DFT results

corundum (Al2O3), (Ca(Al) + Ge(Al)) complex, charge +1, spin 1/2, about C1 symmetry, nucleus: Ca with 6 O at 2.06 to 2.37 Å, part of the defect, 4.08 Å from the atom with the most spin by PBEsol on HSE06 geometries (remark: the isotropic part lacks core polarization) => isotropic ⁴³Ca hyperfine coupling a -5.34 MHz, axial ⁴³Ca hyperfine coupling b (A∥ = a + 2b) -4.08 MHz